DFT results

* Mo2NbS8Ti (space group P3m1), [1-100] axis strained uniaxially by -3%: PBE+D3(BJ) average transverse strain 0.673 %
* lanthanum yttrium sulfide (space group P3m1), [0001] axis strained uniaxially by +1.2%: GGA-PBE average transverse strain -0.370 %
* AlN3Sc2 (space group P-3m1), [0001] axis strained uniaxially by -1.2%: GGA-PBE average transverse strain 0.203 %
* Ge2Hf3 (space group P4/mbm), [110] axis strained uniaxially by +2.4%: r²SCAN average transverse strain -0.667 %
* rubidium nickel chloride (space group P63/mmc), [0001] axis strained uniaxially by +1%: r²SCAN average transverse strain -0.155 %
* bromellite (beryllia), [0001] axis strained uniaxially by -1.5%: GGA-PBEsol average transverse strain 0.255 %
* N2NbTa (space group P321), [1-100] axis strained uniaxially by -0.75%: GGA-PBEsol average transverse strain 0.195 %
* ilmenite FeO3Ti, [0001] axis strained uniaxially by +1%: GGA-PBEsol average transverse strain -0.272 %
* GeHfN8Si4 (space group I-4), [001] axis strained uniaxially by +0.5%: GGA-PBEsol average transverse strain -0.164 %
* MoW7 (space group P-4m2), [110] axis strained uniaxially by -2%: r²SCAN average transverse strain 0.684 %
* alpha-gallia, [0001] axis strained uniaxially by +1%: GGA-PBEsol average transverse strain -0.230 %
* Cd3SeTe2 (space group P3m1), [1-100] axis strained uniaxially by -0.5%: GGA-PBE average transverse strain 0.166 %
* In6GaAlN8 (space group P3m1), -4.5% uniaxial strain along [0001]: GGA-PBEsol average transverse strain 1.313 %
* t-tellurium, [1-100] axis strained uniaxially by -2%: PBE+D3(BJ) average transverse strain 0.581 %
* Mo3ReS5Se3 (space group P3m1), [1-100] axis strained uniaxially by +3%: PBE+D3(BJ) average transverse strain -0.576 %
* AuIn (space group P4/mmm), +1% uniaxial strain along [001]: GGA-PBE average transverse strain -0.285 %